DFT results

| compound | symmetry | case | functional | remark | result |
|---|---|---|---|---|---|
| AlB<sub>4</sub>N<sub>3</sub>P<sub>2</sub> | Imm2, no. 44 | point defect Ge<sub>P</sub>, 1/10 substitution | r2SCAN | - | calculated maximum bandgap in the neighbourhood of the Fermi energy 0.632 eV; calculated energy separation between the highest filled and lowest empty states 0.000 eV |
| LiScNiSi | F-43m | neutral Li-on-Sc antisite, 32-atom cell | HSE06 | - | calculated maximum bandgap in the neighbourhood of the Fermi energy 0.610 eV; calculated energy separation between the highest filled and lowest empty states 0.000 eV |
| Fr<sub>2</sub>ZnSe<sub>2</sub> (francium zinc selenide) | Ibam, no. 72 | point defect Hg<sub>Zn</sub>, 1/6 substitution | r2SCAN | - | calculated maximum bandgap in the neighbourhood of the Fermi energy 2.042 eV; calculated energy separation between the highest filled and lowest empty states 2.042 eV |
| trirutile lithium hexafluorogermanate | - | point defect Pb<sub>Li</sub>, 1/8 substitution | DD-RSH-CAM | doubtful | calculated maximum bandgap in the neighbourhood of the Fermi energy 5.492 eV |